With DFT-PBEsol, we obtain for Cs4 Ge3 Pb1 Sb4 (space group Cm) (remark: doubtful: the gap is so narrow that the bands may be inverted) a conduction-band effective mass of 0.21 m₀.
With HSE06+D3(BJ), we obtain for a nanosheet of zirconium tantalum selenide (Zr3TaSe8) (space group R-3m) (1 ML) a work function of 4.99 eV.
With DFT-HSE06, we obtain for lanthanum zirconium niobium oxide (LaZr2NbO8) (space group C2) a calculated max. energy gap near EF of 5.026 eV and a calculated energy of the lowest unoccupied state relative to the highest occupied state of 5.026 eV.
With HISS, we obtain for a neutral Sc-on-In antisite defect in yttrium scandium indium nitride (YSc3In2N6) (space group P-3m1) (simulation box of 36 atoms) a calculated max. energy gap near EF of 2.471 eV and a calculated energy of the lowest unoccupied state relative to the highest occupied state of 2.471 eV.
Calculations on the (11-20) surface of Sc2MnRh3 (space group P-3m1) (8.8 Å film) with DFT-r2SCAN yield a net magnetic moment μ of 0.75 Bohr magnetons per atom.
With DFT-r2SCAN, we obtain for a Si-for-Ga substitution (site 1 of 2) in gallium aluminum arsenide (Ga2AlAs3) (space group C2221) (1 of 8 replaced) (remark: doubtful) a substitution energy of 1.72 eV.
Calculations on a Mg-for-Na substitution in sodium silver hafnium sulfide (NaAg3HfS4) (space group P-43m) (1 of 4 replaced) with MACE-MPA-0+D3(BJ) (machine-learned potential) yield a substitution energy of 0.66 eV.
Calculations on a neutral W-on-Li antisite defect in lithium tungsten fluoride (Li2WF6) (space group P-31m) (simulation box of 27 atoms) with SCAN+rVV10 yield a density of states N(E) averaged over approximately EF ± 0.4 eV of 0.708 states/eV per atom.